crystal; space group; case; theory; remark; E_surf [J m-2]
PtCu3; P63/mmc; (0001) surface, 4.2 Å film; TM; doubtful: it includes the strain energy of another functional's geometry; 1.98
MoPt3Ni3; P63/m; (0001) surface, 4.3 Å film; GGA-PBEsol; -; 2.07
tetragonal SnCdRb₂Te₄; I4̄2m, tetragonal; (100)-oriented surface, 8.8 Å thick film; r2SCAN meta-GGA; -; 0.19
KAu3Sn3; Pmmn; (001) surface, 9.3 Å film; r2SCAN+SOC; -; 0.52
tetragonal Ba₄SbTe₂Br; I4/mmm, tetragonal; (100)-oriented surface, 6.9 Å thick film; r2SCAN meta-GGA; -; 0.29
monoclinic AlGa₄In; C2/m, monoclinic; (010)-oriented surface, 9.6 Å thick film; DFT-LDA; doubtful: it includes the strain energy of another functional's geometry; 0.65
Zr3O2; R-3c; (10-11) surface, 11.5 Å film; HSE06 hybrid DFT; doubtful: it includes the strain energy of another functional's geometry; 1.75
tetragonal Cu₂NiTi; P4/nmm, tetragonal; (101)-oriented surface, 8.8 Å thick film; DFT-LDA; doubtful: it includes the strain energy of another functional's geometry; 2.53